Simulation summary

amorphous-phase In₂O₃, In atom (bonded to 6 O; 2.86 Å from the defect) at interstitial H (charge -1; as a hydroxyl; nearest metals In at 2.5 Å, In at 2.6 Å, In at 2.7 Å, In at 2.9 Å and In at 3.0 Å)
functional: r2SCAN meta-GGA
remark: not checked against measurements; a learned potential made the glass; it may ionize in a larger cell; metals trap two of the electrons, and in HSE06 such forms are almost never as stable as charge +1; without the cell's charged background, about 0.2 eV higher per unit of positive charge; with the core hole its sign may differ
initial-state In 1s core-level shift (CLS) from the mean In binding energy in the defect-free film: 0.07 eV
initial-state chemical shift of the In 1s XPS binding energy from the same atom's defect-free value: -0.05 eV

a-InGaZnO (In:Ga:Zn = 5:1:3), In atom (bonded to 5 O; 3.92 Å from the defect) at interstitial H (charge -1; as H on metal; nearest metals In at 1.8 Å, In at 1.9 Å, Zn at 2.8 Å, Ga at 2.9 Å and Zn at 3.2 Å)
functional: r2SCAN meta-GGA
remark: not checked against measurements; a learned potential made the glass; usually not the lowest form at this charge; without the cell's charged background, about 0.2 eV higher per unit of positive charge; with the core hole its sign may differ
initial-state In 1s core-level shift (CLS) from the mean In binding energy in the defect-free film: 0.33 eV
initial-state chemical shift of the In 1s XPS binding energy from the same atom's defect-free value: -0.01 eV

a-InGaZnO (In:Ga:Zn = 2:1:1), In atom (bonded to 5 O; 3.78 Å from the defect) at an O vacancy with one H 3.1 Å away (charge -1; as H on metal; the missing O was bonded to 1 Ga and 2 Zn; the metals nearest to the vacant site are Zn at 1.6 Å, Ga at 1.6 Å, Zn at 2.2 Å, Zn at 2.6 Å and In at 3.3 Å)
functional: r2SCAN meta-GGA
remark: not checked against measurements; a learned potential made the glass; the structure isn't a minimum in HSE06; it may ionize in a larger cell; metals trap two of the electrons, and in HSE06 such forms are almost never as stable as charge +1; without the cell's charged background, about 0.2 eV higher per unit of positive charge; with the core hole its sign may differ
initial-state In 1s core-level shift (CLS) from the mean In binding energy in the defect-free film: 0.10 eV
initial-state chemical shift of the In 1s XPS binding energy from the same atom's defect-free value: 0.14 eV

amorphous In-Ga oxide (In:Ga = 3:1), In atom (bonded to 6 O; 1.88 Å from the defect) at an O vacancy (charge +2; the missing O was bonded to 3 In and 1 Ga; nearest metals In at 1.9 Å, In at 2.2 Å, Ga at 2.4 Å, In at 2.6 Å and In at 3.3 Å)
functional: r2SCAN meta-GGA
remark: not checked against measurements; a learned potential made the glass; without the cell's charged background, about 0.2 eV higher per unit of positive charge; with the core hole its sign may differ
initial-state In 1s core-level shift (CLS) from the mean In binding energy in the defect-free film: 0.73 eV
initial-state chemical shift of the In 1s XPS binding energy from the same atom's defect-free value: 0.80 eV

a-InGaZnO (In:Ga:Zn = 10:1:1), In atom (bonded to 6 O; 3.69 Å from the defect) at an O vacancy with one H 3.1 Å away (charge -1; as H on metal; the missing O was bonded to 4 In; the metals nearest to the vacant site are In at 1.7 Å, In at 1.9 Å, In at 2.2 Å, In at 3.1 Å and In at 3.7 Å)
functional: r2SCAN meta-GGA
remark: not checked against measurements; a learned potential made the glass; it may ionize in a larger cell; metals trap two of the electrons, and in HSE06 such forms are almost never as stable as charge +1; without the cell's charged background, about 0.2 eV higher per unit of positive charge; with the core hole its sign may differ
initial-state In 1s core-level shift (CLS) from the mean In binding energy in the defect-free film: 0.21 eV
initial-state chemical shift of the In 1s XPS binding energy from the same atom's defect-free value: 0.03 eV

a-InGaZnO (In:Ga:Zn = 4:1:1), In atom (bonded to 5 O; 3.39 Å from the defect) at interstitial H (charge +1; as a hydroxyl; nearest metals Zn at 2.3 Å, Ga at 2.5 Å, In at 2.6 Å, In at 3.4 Å and In at 3.4 Å)
functional: r2SCAN meta-GGA
remark: not checked against measurements; a learned potential made the glass; includes a lasting rearrangement of the glass; without the cell's charged background, about 0.2 eV higher per unit of positive charge; with the core hole its sign may differ
initial-state In 1s core-level shift (CLS) from the mean In binding energy in the defect-free film: -0.03 eV
initial-state chemical shift of the In 1s XPS binding energy from the same atom's defect-free value: -0.07 eV

amorphous In-Ga mixed oxide with a molar In-to-Ga ratio of 1:2, In atom (bonded to 6 O; to 5 O without the defect; 2.66 Å from the defect) at interstitial H (charge +1; as a hydroxyl; nearest metals In at 2.5 Å, In at 2.5 Å, In at 2.7 Å, Ga at 2.7 Å and Ga at 2.7 Å)
functional: r2SCAN meta-GGA
remark: not checked against measurements; a learned potential made the glass; without the cell's charged background, about 0.2 eV higher per unit of positive charge; with the core hole its sign may differ
initial-state In 1s core-level shift (CLS) from the mean In binding energy in the defect-free film: -0.16 eV
initial-state chemical shift of the In 1s XPS binding energy from the same atom's defect-free value: -0.04 eV

amorphous In-Zn mixed oxide with a molar In-to-Zn ratio of 1:1, In atom (bonded to 6 O; 2.59 Å from the defect) at an O vacancy holding two H (charge +2; as one H on metal and a hydroxyl; the missing O was bonded to 2 In and 2 Zn; nearest metals Zn at 1.9 Å, In at 2.1 Å, Zn at 2.6 Å, In at 3.0 Å and In at 3.6 Å)
functional: r2SCAN meta-GGA
remark: not checked against measurements; a learned potential made the glass; without the cell's charged background, about 0.2 eV higher per unit of positive charge; with the core hole its sign may differ
initial-state In 1s core-level shift (CLS) from the mean In binding energy in the defect-free film: 0.22 eV
initial-state chemical shift of the In 1s XPS binding energy from the same atom's defect-free value: -0.28 eV